Simulation summary

crystal, symmetry, system, theory, remark, E_vac − E_F [eV]
VMo(311) slab, Fd3̄m, thickness t = 11.0 Å, DFT-PBEsol, -, 3.83
ScTiIrNi(110) slab, F4̄3m, thickness t = 8.8 Å, DFT (LDA), -, 3.58
Sr4Mg3Al, P4/mmm, "(110) surface, 5.7 Å film", r2SCAN+rVV10, -, 2.68
Ni₂CuAl₂(112̄0) slab, P3m1, thickness t = 4.0 Å, DFT-r2SCAN, -, 4.60
Nb2C, -, "(010) film, about 8 Å thick, with V for the outermost Nb", rev-vdW-DF2, -, 3.98
TaRhCoZn, I-4m2, "(100) surface, 8.0 Å film", DFT-PBEsol, -, 4.68
La₃IrNi₂Zn₃, -, "slab model of the (101̄0) surface, thickness ≈ 12 Å, indices referred to the ordered cell", HSE12, -, 2.57
Sc₆In₂O(111) slab, Fm3̄m, thickness t = 5.1 Å, DFT-PBEsol, -, 3.92
SbTeCl, -, "neutral tellurium-on-chlorine antisite in a sheet, 36-atom supercell", DFT-PBEsol, doubtful, 5.15
ordered Ta₀.₅Nb₀.₅N(112̄0) slab, P6̄m2, thickness t = 5.9 Å, DFT-r2SCAN, -, 4.33
FePt4Ni4, I4/mmm, "(110) surface, 11.1 Å film", r2SCAN+rVV10, -, 5.28
HfTiCoIn(110) slab, P4mm, thickness t = 8.4 Å, vdW-DF2, -, 4.38
MgZrNi₂, -, "slab model of the (010) surface, thickness: approx. 10 Å, indexing: ordered cell, substitution: In for outermost Mg", HSE12s, -, 4.04
MgAg₂Cu(100) slab, I4/mmm, thickness t = 4.0 Å, DFT-HSE06, doubtful, 3.90
LaY2Ni4Zn2, C2/m, "(010) surface, 4.1 Å film", vdW-DF3-opt1, -, 2.88
ZrTiN(010) slab, C2/m, thickness t = 6.3 Å, r2SCAN+rVV10, -, 3.22
CaY₄Pt₅(101) slab, P4/mmm, thickness t = 13.5 Å, DFT-PBEsol, -, 3.72
BaPdP(112̄0) slab, P6̄m2, thickness t = 6.2 Å, optPBE-vdW, -, 3.14
SrIrIn₂, -, "slab model of the (001) surface, about 8 Å thick, with gallium in place of the outermost indium", DFT-r2SCAN, doubtful, 3.72
Au6CuIn2, P42/mnm, "(001) surface, 6.0 Å film", HISS, -, 4.53
TiNbCAs(112̄0) slab, P6̄m2, thickness t = 6.5 Å, optB88-vdW, -, 4.03
BaZn₂AlGe(100) slab, I4mm, thickness t = 13.3 Å, DFT-PBEsol, -, 3.39
Sr₂ScZrO₆(010) slab, P2₁/c, thickness t = 11.6 Å, DFT-r2SCAN, -, 6.53
IrIn5, I4/mcm, "(100) surface, 7.1 Å film", optB88-vdW, -, 3.98
Pt₂Ni₃(110) slab, I4/mmm, thickness t = 5.7 Å, HSEsol, "doubtful: the cells may be in different spin or electronic states, so their differences needn't come from the stated change", 5.05
PtAg₃(010) slab, C2/m, thickness t = 8.5 Å, DFT-PBEsol, -, 4.62
BaCo₂N₂(101) slab, I4/mcm, thickness t = 7.5 Å, vdW-DF2, -, 3.75
Zr4CN3, P4/mmm, "(110) surface, 11.5 Å film", DFT (LDA), -, 2.98
Hf₂S₂SeTe, Pm, "2D sheet, 1-layer", DFT (LDA), doubtful, 5.31
Ag₅Cu₄(100) slab, Fmm2, thickness t = 7.8 Å, DFT-PBEsol, -, 4.48
Mg₂IrZn₂(001) slab, C2/c, thickness t = 13.2 Å, DFT-HSE06, -, 3.63
AgCu₂Zn₃(110) slab, P4/mmm, thickness t = 6.0 Å, DFT-PBEsol, -, 4.61